Simulation summary

Compound  Space group  Case  Method  Mean atomic volume [Å^3/atom]
Pt9LiAg2  #164  under biaxial strain of -0.8% in the (0001) plane  r²SCAN  15.1
GaInPAs  #25  -  WC  24.0
Zn5Ir6Al  #71  under uniaxial strain of +1% in the [100] direction  HSE06  13.6
Y2SnC  P63/mmc  -1.2% uniaxial strain along [11-20]  PET-OMat-S (machine-learned potential)  22.4
NiPt3Si8  Pm-3m  -  PBEsol  15.3
Nb2Fe3Mo  #166  -  r²SCAN  13.6
SrMgPt4Sn2  #166  under uniaxial strain of +0.5% in the [0001] direction  PET-OMAD-S (machine-learned potential)  19.9
NbNi2Al8  #71  -  r2SCAN+rVV10  14.7
TiMnO4  P21/c  +2% biaxial strain in the (001) plane  PBEsol  10.0
BiTeSe3  #11  at 2 GPa  PBEsol  28.2
Mg2CdHg4Te7  #160  -  PBEsol  34.2
Pt3Pd2Cu  #164  at 3 GPa  PET-OMat-S (machine-learned potential)  14.7
Ru7Sn3  #12  -  PBEsol  15.3
Pd6Se  #166  -  r²SCAN  15.4
BaZnSn3  #107  -  SevenNet-l3i5 (machine-learned potential)  29.9
Mg2Pd2TeSeO12  #5  -  HSE06  10.8